Within DFT-PBEsol, BaTe₃ in P4̄2₁m is found to have a formation energy of -0.90 eV/atom.
a GaAlO₃(100) slab in Pmn2₁ (9.2 Å thin film) was studied in DFT-PBEsol, where its mean distance to the nearest neighbour equals 1.759 Å, its distance between the film's outermost nuclei equals 8.154 Å and its shortest distance between two atoms equals 1.713 Å.
Within MACE-MPA-0 (machine-learned potential), a neutral P vacancy (site 6 of 6) in TaNbP2 in Cm (36-atom cell, from the pure elements) is found to have a formation energy of 3.37 eV.
Within DFT-PBEsol, a NiAl₂(101̄0) slab in P3̄m1 (12.0 Å thin film) is found to have a mean distance to the nearest neighbour of 2.391 Å, a distance between the film's outermost nuclei of 10.61 Å and a shortest distance between two atoms of 2.378 Å.
Within PET-MAD-S 1.6 (machine-learned potential), AgAl6 in R-3 is found to have a formation energy of 0.00 eV/atom.
ordered Ge₀.₇Sn₀.₂Si₀.₁ in Imm2 was studied in GFN1-xTB (tight binding), where its volume equals 25.4 Å³/atom.
PdPt₃Al₃Ge in P1 was studied in DFT-r2SCAN, where its calculated band gap equals 0.00 eV.
Within DFT-PBEsol, the (10-10) surface of TiPdGe in P-62m (9.5 Å film) is found to have a density of states within about 0.2 eV of the Fermi level of 0.896 states/eV per atom.
Within DFT-PBEsol, a Tl-for-Sn substitution in a sheet of SnSb₂Te₄ (in-plane biaxial strain ε = +1%, substitution fraction 1/4) is found to have a lattice constant a of 4.322 Å, a height between the outermost atoms of 10.88 Å, a mean distance from the doped site to its 6 nearest neighbours of 3.166 Å and a change in area per atom of 0.000 %.
A S-for-N substitution (site 2 of 4) in alpha-Si₃N₄ (substituted fraction x = 1/16) was studied in TPSS, where its net spin moment of the cell equals 0.938 μB and its largest spin moment on one atom equals 0.043 μB.
A neutral Al vacancy in BaAl2 in Fd-3m (24-atom cell, Al-rich) was studied in DFT (LDA) (remark: doubtful: it includes the strain energy of another functional's geometry), where its formation energy equals 1.17 eV.
a NaBiSSe(100) slab in Pmn2₁ (4.2 Å thin film) was studied in DFT-PBEsol, where its electron affinity equals 3.06 eV.
Within PBE+D3, a 2D sheet of ordered Sn₀.₅Ge₀.₅Se₂ in P2/m (2L) is found to have an electron affinity of 5.67 eV.
Within PET-OMat-S (machine-learned potential), PrCoMnSi₂ in I4̄m2 is found to have a volume of 16.1 Å³/atom.
Within PET-MAD-S 1.6 (machine-learned potential), an I-for-Te substitution in WTiSe₂Te₂ in P6̄m2 (substituted fraction x = 1/8) (remark: doubtful: it includes the strain energy of another functional's geometry) is found to have a substitution energy of 0.60 eV.
Nb₂Cr₂CN in P4mm was studied in DFT (LDA), where its density of states within about 0.2 eV of the Fermi level equals 0.398 states/eV per atom, its shear modulus (Hill average) equals 177.6 GPa, its Young's modulus (Hill average) equals 448.4 GPa, its elastic constant C11 equals 571.4 GPa, its elastic constant C12 equals 246.8 GPa and its elastic constant C13 equals 159.6 GPa.